[r²SCAN] low-density non-crystalline InGaZnO4 (mass density 5.53 g/cm³), O atom (bonded to 1 In, 2 Ga and 1 Zn; 3.73 Å from the defect) at interstitial H (charge -1; as a hydroxyl; nearest metals Zn at 2.4 Å, Zn at 2.5 Å, Zn at 2.6 Å, In at 3.3 Å and Ga at 3.4 Å) (remark: not checked against measurements; a learned potential made the glass; it may ionize in a larger cell; metals trap two of the electrons, and in HSE06 such forms are almost never as stable as charge +1; includes a lasting rearrangement of the glass; without the cell's charged background, about 0.2 eV higher per unit of positive charge; with the core hole its sign may differ): initial-state ΔBE(O 1s) vs. the O mean in the defect-free film = 0.42 eV, O 1s binding energy shift in the initial-state approximation, relative to the same atom without the defect = 0.03 eV